DFT results

TASK predicts that monoclinic LuHfTaN₄ (P2₁) has a computed smallest vertical gap minus fundamental gap at the TASK level of 0.34 eV.